Calculated properties

r2SCAN+rVV10 gives the reaction O-H* + SiI4 → O-SiI3* + HI (first ligand exchange) on hydroxylated m-HfO2(-111) with 2.3 terminal and 2.3 bridging OH per nm² (periodic cell with a 1.31 nm² cross section) (remark: the reference surface relaxed to a lower form; the surface rearranged as it relaxed) a change in zero-point energy from isolated reactants to isolated products of -0.14 eV.
r2SCAN+rVV10 predicts that the etch step (*Ge)(*GeH)2GeH + F2(g) → (*Ge)(*GeH)2GeF + HF(g) (F2 replacing H) on H/Ge(110) at a coverage of one H on every top-layer Ge atom (periodic slab with a lateral area of 1.36 nm²) has a zero-point contribution to ΔE_rxn from separated reactants to separated products of 0.04 eV.